Nb3CoBi (space group P21/m); DFT (LDA); theoretical Eg 0.0 eV
K2NaBP2 (space group C2/m, monoclinic), potassium-site strontium (6-fold site), 1 in every 12 substituted; hybrid DFT (HSE06); theoretical width of the largest electronic gap close to EF 2.295 eV; theoretical occupied-unoccupied gap 0.000 eV; total spin moment per cell 0.996 Bohr magnetons; maximum atom-resolved spin moment 0.052 Bohr magnetons